Relaxed structures from a DFT study of a free-standing (112) film of 6 cation layers cut from anatase (I41/amd) TiO2; with 1 × (O replaced by 2 F) on each face per 29 Å² cell

They can include metastable forms, forms that only their symmetry keeps from distorting, and reference structures, such as a clean host or a free molecule. Many lattices were held, and may come from another functional. Learned potentials proposed many of the starting structures, and made any amorphous part.

A film (4 F, 22 O and 12 Ti atoms), relaxed in r2SCAN+rVV10:
38
Lattice="5.3382 0 0 0 5.4615 0 0 0 28.1" pbc="T T F"
F 3.911 4.719 7.022
F 2.317 2.73 7.124
O 1.295 0.09 7.31
Ti 2.548 4.504 8.127
Ti 1.36 1.573 8.339
O 1.316 3.425 9.206
O 2.631 0.724 9.252
O 5.222 1.42 9.473
O 3.943 4.13 9.619
Ti 5.298 3.15 10.483
Ti 4.033 0.342 10.616
O 4.018 2.09 11.536
O 0.048 4.871 11.487
O 2.691 0.046 11.928
O 1.324 2.793 11.906
Ti 2.649 1.8 12.858
Ti 1.358 4.494 12.897
O 1.326 0.774 13.837
O 2.653 3.508 13.868
O 3.991 1.48 14.242
O 5.316 4.209 14.205
Ti 5.319 0.48 15.189
Ti 4.035 3.204 15.207
O 0.04 2.215 16.138
O 3.989 4.928 16.161
O 1.342 0.155 16.547
O 2.702 2.85 16.595
Ti 1.384 1.849 17.501
Ti 2.657 4.58 17.561
O 1.333 3.577 18.54
O 2.568 0.803 18.612
O 5.287 1.519 18.756
O 4.02 4.278 18.81
Ti 4.166 0.56 19.696
Ti 0.076 3.389 19.975
F 3.95 2.208 20.731
O 5.225 4.977 20.799
F 1.198 2.571 21.078

A film (4 F, 22 O and 12 Ti atoms), relaxed in r2SCAN+rVV10:
38
Lattice="5.3382 0 0 0 5.4615 0 0 0 28.1" pbc="T T F"
F 3.872 5.161 7.012
O 2.556 2.759 7.291
F 1.285 0.064 7.359
Ti 2.748 4.346 8.114
Ti 1.5 1.711 8.397
O 2.624 0.755 9.333
O 1.358 3.457 9.284
O 5.242 1.471 9.479
O 4.008 4.157 9.549
Ti 5.33 3.158 10.525
Ti 4.058 0.42 10.593
O 4.016 2.119 11.543
O 0.04 4.885 11.495
O 1.322 2.804 11.93
O 2.713 0.06 11.95
Ti 2.655 1.801 12.891
Ti 1.375 4.524 12.89
O 1.332 0.793 13.851
O 2.657 3.523 13.881
O 4.001 1.497 14.249
O 5.326 4.229 14.219
Ti 5.324 0.489 15.21
Ti 4.044 3.228 15.209
O 0.044 2.23 16.149
O 3.991 4.948 16.17
O 1.347 0.171 16.557
O 2.709 2.867 16.605
Ti 1.389 1.87 17.506
Ti 2.661 4.594 17.574
O 2.574 0.819 18.62
O 1.338 3.594 18.551
O 5.295 1.535 18.767
O 4.027 4.294 18.817
Ti 4.17 0.578 19.703
Ti 0.079 3.405 19.986
F 3.954 2.225 20.74
O 5.225 4.992 20.81
F 1.203 2.589 21.088
